- (10$\bar{1}$0) WMoC surface in P$\bar{3}$m1, 7.9 Å thin film: HSE06 near-Fermi-level density of states (DOS, window half-width ≈ 0.2 eV) 0.488 states/eV per atom
- (001) Co$_{2}$PdNi$_{6}$ surface in C2/m, 21.3 Å thin film: r2SCAN near-Fermi-level density of states (DOS, window half-width ≈ 0.2 eV) 1.049 states/eV per atom, spin polarisation near the Fermi level -73.23 %, maximum site-projected spin moment 2.047 μB
- (100) CSi$_{7}$ surface in C2/m, 3.7 Å thin film: vdW-DF-cx near-Fermi-level density of states (DOS, window half-width ≈ 0.2 eV) 0.453 states/eV per atom
- (010) Ag$_{5}$In$_{2}$Sn$_{2}$ surface in P$\bar{1}$, 5.1 Å thin film: r2SCAN (remark: doubtful) near-Fermi-level density of states (DOS, window half-width ≈ 0.2 eV) 0.353 states/eV per atom
- Mg2La3Ag in P4/mmm, (110) surface, 11.0 Å film: HSEsol near-Fermi-level density of states (DOS, window half-width ≈ 0.2 eV) 0.875 states/eV per atom
- Nb4VC5 in C2/m, (110) surface, 5.9 Å film: r2SCAN+SOC near-Fermi-level density of states (DOS, window half-width ≈ 0.2 eV) 0.490 states/eV per atom
- (110) MgPtAgGa surface in F$\bar{4}$3m, 11.1 Å thin film: PBEsol near-Fermi-level density of states (DOS, window half-width ≈ 0.2 eV) 0.364 states/eV per atom
- (110) Ca$_{2}$Mg$_{3}$Y surface in P4/mmm, 10.8 Å thin film: r2SCAN near-Fermi-level density of states (DOS, window half-width ≈ 0.2 eV) 0.871 states/eV per atom
- CoPt3, (111) film, about 11 Å thick, with Ti for the outermost Co: PBEsol+SOC near-Fermi-level density of states (DOS, window half-width ≈ 0.2 eV) 1.375 states/eV per atom, maximum site-projected spin moment 1.973 μB, maximum absolute site-resolved orbital moment m$_{orb}$ 0.091 μB
- (110) Heusler ThAu$_{2}$In surface, 10.0 Å thin film: r2SCAN (remark: doubtful) near-Fermi-level density of states (DOS, window half-width ≈ 0.2 eV) 0.554 states/eV per atom
- TiMnRuSn in F-43m, (110) surface, 4.3 Å film: r2SCAN (remark: doubtful) near-Fermi-level density of states (DOS, window half-width ≈ 0.2 eV) 0.566 states/eV per atom, spin polarisation near the Fermi level -6.64 %, maximum site-projected spin moment 3.502 μB
- CuZnAs in P$\bar{3}$m1: HSE06 near-Fermi-level density of states (DOS, window half-width ≈ 0.2 eV) 0.190 states/eV per atom